DFT results

Compound & Symmetry & System & Theory & Remark & Result \\
\hline
La4Bi3 & I-43d & - & DFT-LDA & - & electronic DOS in a window of about ±0.4 eV centered on the Fermi energy 0.966 states/eV per atom \\
Ga4As2N3Sb3 & Cm & - & r2SCAN meta-GGA & doubtful & electronic DOS in a window of about ±0.4 eV centered on the Fermi energy 0.213 states/eV per atom \\
NbMo2TaS8 & P-6m2 & - & TPSS & doubtful & electronic DOS in a window of about ±0.4 eV centered on the Fermi energy 0.338 states/eV per atom \\
Ti3WSi8 & Amm2 & uniaxial [100] strain of +2%, laterally clamped & GGA-PBE & - & electronic DOS in a window of about ±0.4 eV centered on the Fermi energy 0.434 states/eV per atom; energy relative to the unstrained structure 5.096 meV per atom; uniaxial tensile stress (negative in compression) 5.554 GPa \\
YMn2Ge2C & P4/mmm & no spin & r2SCAN meta-GGA & - & electronic DOS in a window of about ±0.4 eV centered on the Fermi energy 0.701 states/eV per atom \\
TaNb2N3 & Pmn2_1 & -1.6% (001) biaxial strain & r2SCAN meta-GGA & - & electronic DOS in a window of about ±0.4 eV centered on the Fermi energy 0.084 states/eV per atom; mean in-plane normal stress in the tension-positive convention -13.05 GPa \\
TiVO4 & P-421m & -1.5% biaxial strain in the (100) plane & GGA-PBEsol & - & electronic DOS in a window of about ±0.4 eV centered on the Fermi energy 0.391 states/eV per atom; degree of spin polarisation around E_F 80.24 %; largest local magnetic moment (spin contribution) 0.901 μB; mean in-plane normal stress in the tension-positive convention -4.342 GPa \\
Ca2TaO4 & Cmce & keeping the Ca2RuO4 lattice & rSCAN & - & electronic DOS in a window of about ±0.4 eV centered on the Fermi energy 0.317 states/eV per atom \\
ScNi6AsP3 & P-6m2 & +2.4% [0001] uniaxial strain & GGA-PBEsol & - & electronic DOS in a window of about ±0.4 eV centered on the Fermi energy 0.564 states/eV per atom \\
Ti3Mo3C5 & Cm & - & AM05 & - & electronic DOS in a window of about ±0.4 eV centered on the Fermi energy 0.381 states/eV per atom \\
Ag2MnF4 & I4/mmm & keeping the K2MnF4 lattice & GGA-PBEsol & doubtful & electronic DOS in a window of about ±0.4 eV centered on the Fermi energy 0.232 states/eV per atom \\
LiZn2O3 & C2/c & -1.6% [010] uniaxial strain & GGA-PBEsol & doubtful & electronic DOS in a window of about ±0.4 eV centered on the Fermi energy 0.567 states/eV per atom \\